Q: What does transition-state theory with Eckart tunneling on r²SCAN-D4//ωB97X-D3(BJ) give for the gas-phase reaction MoOCl4 + SiCl(OSiH3)3 → Mo(OSi(OSiH3)3)Cl5 (second reactant: a molecular model of a chloride; surface modeled: silica) (remark: not checked against measurements)?
A: The decadic logarithm of the reaction rate constant in cm³ per molecule per second at 100 °C in the high-pressure limit is -31.6, the decadic logarithm of the reaction rate constant in cm³ per molecule per second at 200 °C in the high-pressure limit is -28.5, the decadic logarithm of the reaction rate constant in cm³ per molecule per second at 300 °C in the high-pressure limit is -26.4 and the decadic logarithm of the reaction rate constant in cm³ per molecule per second at 400 °C in the high-pressure limit is -24.9.

Q: What does transition-state theory with Eckart tunneling on PW6B95-D3(BJ)//ωB97X-D3(BJ) give for the gas-phase protolysis Pt(CH3)CpCl2 + HCl → PtCpCl3 + CH4 (remark: the same calculation in ωB97M-V missed its lab check on rates)?
A: The decadic logarithm of the reaction rate constant in cm³ per molecule per second at 100 °C in the high-pressure limit is -34.1, the decadic logarithm of the reaction rate constant in cm³ per molecule per second at 200 °C in the high-pressure limit is -29.5, the decadic logarithm of the reaction rate constant in cm³ per molecule per second at 300 °C in the high-pressure limit is -26.6 and the decadic logarithm of the reaction rate constant in cm³ per molecule per second at 400 °C in the high-pressure limit is -24.5.

Q: What does transition-state theory with Eckart tunneling on r²SCAN-D4//ωB97X-D3(BJ) give for the gas-phase protolysis V(N(CH3)2)4 + HCOOH → V(N(CH3)2)3(HCOO) + HN(CH3)2 (remark: the same calculation in ωB97M-V missed its lab check on rates; overstated, as the saddle lies below the reactants)?
A: The decadic logarithm of the reaction rate constant in cm³ per molecule per second at 100 °C in the high-pressure limit is -10.5, the decadic logarithm of the reaction rate constant in cm³ per molecule per second at 200 °C in the high-pressure limit is -11.4, the decadic logarithm of the reaction rate constant in cm³ per molecule per second at 300 °C in the high-pressure limit is -12.1 and the decadic logarithm of the reaction rate constant in cm³ per molecule per second at 400 °C in the high-pressure limit is -12.5.

Task: estimate the transition-state theory with Eckart tunneling on r²SCAN-D4//ωB97X-D3(BJ) result for the gas-phase oxidative addition Rh(hfac)(CO) + H$_{2}$O → RhH(hfac)(OH)(CO), hfac = 1,1,1,5,5,5-hexafluoropentane-2,4-dionate (hfac: hexafluoroacetylacetonate) (remark: the same calculation in ωB97M-V missed its lab check on rates; may be far slower at low pressure).
Answer: decadic logarithm of the reaction rate constant in cm³ per molecule per second at 100 °C in the high-pressure limit -11.3, decadic logarithm of the reaction rate constant in cm³ per molecule per second at 200 °C in the high-pressure limit -11.8, decadic logarithm of the reaction rate constant in cm³ per molecule per second at 300 °C in the high-pressure limit -12.1 and decadic logarithm of the reaction rate constant in cm³ per molecule per second at 400 °C in the high-pressure limit -12.3